Simulation summary

| compound | symmetry | case | theory | remark | surface energy [J/m2] |
|---|---|---|---|---|---|
| Rb2SiF6 | Fm-3m | (110) surface, 5.9 Å film | DFT (r2SCAN) | - | 0.21 |
| BaDy2NiO5(100) slab | Immm | slab thickness = 7.5 Å | DFT-PBEsol | - | 1.17 |
| TaNb2O6(001) slab | P42/mnm | slab thickness = 17.5 Å | hybrid DFT (HSE06) | doubtful: it includes the strain energy of another functional's geometry | 1.19 |
| α-ZrSi | Pnma | (110) surface, 5.0 Å film | hybrid DFT (HSE06) | doubtful: it includes the strain energy of another functional's geometry | 1.97 |
| BaCoSi2(100) slab | Pmmn | slab thickness = 3.9 Å | DFT (LDA) | doubtful: it includes the strain energy of another functional's geometry | 1.40 |
| MgYNi2Si2(10-10) slab | P-3m1 | slab thickness = 17.4 Å | DFT (LDA) | doubtful: it includes the strain energy of another functional's geometry | 2.23 |
| NbWMn4(10-10) slab | P-3m1 | slab thickness = 4.1 Å | PET-OMat-S (machine-learned potential) | - | 3.13 |
| CaMg3(10-10) slab | P63/mmc | slab thickness = 11.7 Å | PET-MAD-S 1.6 (machine-learned potential) | - | 0.62 |
| CaBi(110) slab | P4/mmm | slab thickness = 10.5 Å | DFT (r2SCAN) | - | 0.43 |
| La3PtTe2(100) slab | I4/mmm | slab thickness = 6.7 Å | hybrid DFT (HSE06) | doubtful: it includes the strain energy of another functional's geometry | 0.76 |
| Zn4Ga5Al2 | C2/m | (100) surface, 10.4 Å film | N12 | doubtful: it includes the strain energy of another functional's geometry | 0.59 |
| ScRu4Sn3(100) slab | I4/mmm | slab thickness = 9.0 Å | PET-OMat-S (machine-learned potential) | - | 1.46 |
| YScPd(001) slab | Pnma | slab thickness = 8.3 Å | MS1 | doubtful: it includes the strain energy of another functional's geometry | 1.22 |
| Ag2Cu3(0001) slab | R-3m | slab thickness = 10.7 Å | MS-PBEl | doubtful: it includes the strain energy of another functional's geometry | 0.73 |
| SrAu2ZnGa(100) slab | I-4m2 | slab thickness = 8.6 Å | PET-OMat-S (machine-learned potential) | - | 0.69 |
| Co2Pt2Ni3(11-20) slab | R-3m | slab thickness = 6.5 Å | DFT-PBEsol | - | 2.37 |